## wurtzite ZnO (P6_3mc, No. 186), Ca at the Zn position, defect conc. 1E20/cm³, charge 0
HSE06 (partly with r2SCAN force constants) + T-matrix and Boltzmann transport results
remark: the same calculation in r2SCAN missed its lab check; the longest shear waves are probably too slow
mean phonon-defect scattering rate at 0.5 THz (force-constant perturbation only): 0.051 ns⁻¹
mean phonon-defect scattering rate at 1 THz (force-constant perturbation only): 0.66 ns⁻¹

## a-InGaZnO4 (cooling rate 270 K/ps), Zn atom (bonded to 4 O; 3.99 Å from the defect) at an O vacancy (charge 0; the missing O was bonded to 1 In and 2 Ga; nearest metals Ga at 1.4 Å, Ga at 1.5 Å, In at 2.3 Å, In at 3.3 Å and In at 3.7 Å)
DFT (r2SCAN) results
remark: such values missed their lab check; a learned potential made the glass; includes a lasting rearrangement of the glass
zinc-67 quadrupolar coupling C_Q: 33.3 MHz
η_Q: 0.84

## m-ZrO2(-111) hydroxylated with 4.5 bridging OH nm⁻², reaction Mo(C6H6)2 → Mo(C6H6)* + C6H6, supercell area of 1.33 nm²
rev-vdW-DF2//r2SCAN+rVV10 results
remark: not checked against measurements; a structure isn't fully relaxed
net reaction energy with reactants and products at infinite separation: 0.03 eV

## surface reaction BN(ads) → B(ads) + N(ads) on Ru(0001)
harmonic transition-state theory on RPBE//rev-vdW-DF2 results
log₁₀ of the forward rate constant k_f (s⁻¹) at 200 °C: 1.6
log₁₀ of the forward rate constant k_f (s⁻¹) at 300 °C: 3.6
log₁₀ of the forward rate constant k_f (s⁻¹) at 400 °C: 5.0
log10 of the reverse rate constant in s⁻¹ at 300 °C, per site at unit coverages: 1.1

## tetragonal (P42/nmc) ZrO2 with Y on 12.5% of the cation sites and compensating vacancies on 3.12% of the O sites, with the dopants filling adjacent cation planes in turn, normal to the polar phase's a axis, supercell of Zr28Y4O62, σ_ij = 0 for all components
DFT (PBEsol) results
remark: the tetragonal cell is distorted, and is tetragonal only on average
average high-frequency dielectric constant ε_∞: 5.37

## bixbyite In2O3, vanadium at the In position, In site with O coordination number 6 and average bond distance 2.19 Å, supercell moment 1 μB for charge +1, 2 μB for charge 0
HISS results
remark: this method missed its lab check
(+/0) defect level above the top of the valence band: 2.37 eV
(+/0) defect level below the bottom of the conduction band: 1.18 eV

## Si_3≡Si• near SiO2 on Si0.75Ge0.25(001) strained to the Si lattice, 0.8 Å into the Si0.75Ge0.25 from interface 2, Fermi level at the VBM of Si0.75Ge0.25, against H2 molecules
DFT (r2SCAN) results
remark: one site in one model; not checked against measurements
defect formation energy from the H-passivated site, charge state 0: 1.04 eV
defect formation energy from the H-passivated site, charge state -1: 1.48 eV

## polar orthorhombic (Pca21) HfO2 with Sm on 18.8% of the cation sites and compensating vacancies on 4.69% of the O sites, stress-free, Hf26Sm6O61 SQS supercell, one configuration
hybrid DFT (HSE06) results
remark: not checked against measurements; the polar phase is strongly distorted
B_H: 200 GPa
G_VRH: 89 GPa

## single Ge impurity atom in fluorosilicate glass (FSG) (SiOF) with 7% F, charge state +1, E_F at midgap, averaged over the lowest-energy site of each cell
PBEsol on r2SCAN geometries results
remark: not checked against measurements; the glass is a bond-switching model
dissolution energy relative to bulk Ge: 2.98 eV
solution energy relative to a free Ge atom: -1.17 eV

## quartz (SiO2) (P3_221, No. 154), P at the Si position next to a Si vacancy, charge -3, C1 symmetry, local vibrational mode: the highest of 2 found about its light atoms, mainly a stretch of O-P
DFT (r2SCAN) results
remark: its lab check passed, but had no case like this; further local modes may be missing
wave number within the harmonic approximation: 1346 1/cm
harmonic frequency ω with an O atom 1.45 Å away from the defect's P labeled as ¹⁸O instead of ¹⁶O: 1307 1/cm

## nitrogen-on-oxygen substitutional defect in amorphous indium-gallium-zinc oxide (In:Ga:Zn molar ratio of 3:2:1)
hybrid DFT (HSE06) results
remark: a learned potential made the glass; not checked against measurements, and a related check on crystals missed
σ of ε(+1/-1) over sites: 0.26 eV
std. dev. among sites of the +1/-1 transition energy level w.r.t. the VBM: 0.26 eV

## silylation channel of the gas-phase TiCl4 + SiH4 reaction leading to Ti(SiH3)Cl3 + HCl
ωB97M-V//ωB97X-D3(BJ) results
Eckart-barrier tunneling enhancement factor at the highest saddle point at 100 °C: 1.2
Eckart-barrier tunneling enhancement factor at the highest saddle point at 200 °C: 1.1
Eckart-barrier tunneling enhancement factor at the highest saddle point at 300 °C: 1.1
Eckart-barrier tunneling enhancement factor at the highest saddle point at 400 °C: 1

## the bcc Mo(110) / about 10 Å of melt-quenched Ti3SiN4 / bcc Mo(110) junction, the lowest in energy of 3 small samples, listed from the bottom up, close-packed rows parallel
RPBE results
remark: the same calculation in r2SCAN missed its lab check; a learned potential made the glass
rigid work of separation at the weakest rigid cut: 3.25 J m⁻²
work of separation after relaxation at the weakest rigid cleavage plane: 2.03 J m⁻²
unrelaxed W_ad, lower Mo/Ti3SiN4: 5.53 J m⁻²
rigid W_sep between the Ti3SiN4 and the upper Mo: 4.55 J m⁻²

## second transition state in the aqueous cleavage of the Ge-O bond of Ge(GeH3)3-OH (a cluster model of germanium) by H3PO4, 3 further explicit waters, etchant at 1 mol/L, associative path; at this point: Ge-O breaks
ωB97M-V/SMD//B3LYP-D4 results
intrinsic atomic orbital partial charge on the central germanium atom: 0.40 e
leaving-oxygen IAO charge: -0.87 e

## single Cl atom adsorbed on the distorted bare (100) surface of cubic TaN
rev-vdW-DF2 results
remark: the same calculation in r2SCAN+rVV10 missed its lab check on barriers; a soft, vacancy-free slab, unlike the real crystal
ΔE_hop, easy direction: 0.333 eV

## the bcc Mo(110) / about 7 Å of melt-quenched Mo2O5 / bcc Mo(110) junction, the lowest in energy of 3 small samples, listed from the bottom up, close-packed rows parallel
LDA + Landauer transport results
remark: the same calculation in r2SCAN missed its lab check on sharp joins of pure metals; a learned potential made the glass; the film has reacted with the leads; its magnetic state is unsure
area-specific resistance: 4.99 fΩ m²
⟨R⟩, average electron reflection probability: 85.8 %
area-normalized Landauer conductance: 0.1718 ×10¹⁵ S/m²

## amorphous InGaZnO_x (In/Ga/Zn molar ratio 3/1/2), O atom (neighbours Ga at 1.90 Å (which has 4 O), Zn at 1.96 Å (3 O), Zn at 2.08 Å (4 O), In at 2.26 Å (5 O); 2.98 Å from the defect) at an O vacancy (charge +2; the missing O was bonded to 1 In and 2 Zn; nearest metals Zn at 2.2 Å, In at 2.6 Å, Zn at 2.9 Å, Zn at 3.2 Å and In at 3.2 Å)
DFT (r2SCAN) results
remark: not checked against measurements; a learned potential made the glass; without the cell's charged background, about 0.2 eV higher per unit of positive charge; with the core hole its sign may differ
initial-state contribution to the O 1s binding energy shift from the average over O atoms in the defect-free film: 1.24 eV
O 1s binding energy shift in the initial-state approximation, relative to the same atom without the defect: 0.53 eV

## gas-phase dissociative electron attachment e⁻ + BMe2Et → BMeEt⁻ + CH3
B2GP-PLYP-D3(BJ)//ωB97X-D3(BJ) results
remark: not checked against measurements
thermodynamic threshold (T = 0 K): 4.23 eV

## Au on Ni's site in amorphous Ni50Zr50, mean over sites
PBEsol on r2SCAN geometries results
remark: not checked against measurements; a learned potential made the glass; only 2 sites gave a value
substitutional energy with respect to bulk gold and bulk nickel: -0.05 eV

## free-standing HfO2 slab (parent phase: monoclinic P21/c, orientation: (110), cation layers: 16), bare surfaces
r2SCAN+rVV10 results
remark: not checked against measurements
bond length averaged over cation layer 1 as counted from each of the two surfaces: 2.063 Å
bond length averaged over cation layer 2 as counted from each of the two surfaces: 2.122 Å
bond length averaged over cation layer 3 as counted from each of the two surfaces: 2.117 Å
bond length averaged over cation layer 4 as counted from each of the two surfaces: 2.124 Å
bond length averaged over cation layer 5 as counted from each of the two surfaces: 2.124 Å
bond length averaged over cation layer 6 as counted from each of the two surfaces: 2.125 Å

## HF surface species on a CoSi2(111) slab with silicon termination
optB88-vdW//rev-vdW-DF2 results
remark: the same calculation in rev-vdW-DF2 missed its lab check on binding energies
harmonic-oscillator adsorption free energy at 10 Pa, 200 °C: 0.69 eV
harmonic-oscillator adsorption free energy at 10 Pa, 300 °C: 0.87 eV
harmonic-oscillator adsorption free energy at 10 Pa, 400 °C: 1.06 eV

## H-covered Si(001)-2×1, strained by −1.5% in its plane, reaction Si3H8(g) + H* → SiH3* + Si2H6(g) (exchange with a surface group; the molecule's Si atom gives one of its own H atoms to the leaving group, and takes the surface's) at a surface Si atom, 2.29 nm² cell
r2SCAN+rVV10 results
remark: not checked against measurements; a higher saddle may lie on the way
barrier height referenced to the adsorbed state: 1.95 eV
E_TS relative to separated reactants: 1.54 eV
activation energy of the reverse reaction starting from the adsorbed products: 2.05 eV
ΔE‡_overall, largest rise from any state to a subsequent one, desorption step included: 1.95 eV

## amorphous In-Ga-Zn oxide (In:Ga:Zn = 2:2:1), Ga atom (bonded to 4 O; 3.27 Å from the defect) at interstitial H (charge -1; as H on metal; nearest metals In at 1.7 Å, Ga at 2.5 Å, Ga at 2.6 Å, Ga at 3.3 Å and Ga at 3.3 Å)
HSE06 on r2SCAN geometries results
remark: such values missed their lab check; a learned potential made the glass; the structure isn't a minimum in HSE06; usually not the lowest form at this charge
quadrupole interaction constant C_Q of the ⁷¹Ga nucleus: 13.1 MHz

## aqueous conversion of [Bi(C2H6O7P2)(H2O)6]⁺ (square antiprismatic, singlet, ligand bound by 2 phosphoryl O, protonated at alcohol O and phosphoryl O ×2) to [Bi(C2H6O7P2)(H2O)5]⁺ (pentagonal bipyramidal, singlet, ligand bound by 2 phosphoryl O, protonated at alcohol O and phosphoryl O ×2), balanced by liquid water; ligand, in any protonation state: 1-hydroxyethane-1,1-diphosphonate
ωB97M-V/SMD//B3LYP-D4 with 12 explicit outer waters and a learned potential's vibrations results
remark: not checked against measurements; unsure by about 10 kJ/mol
standard free energy change ΔG° at 25 °C: 12.0 kJ mol⁻¹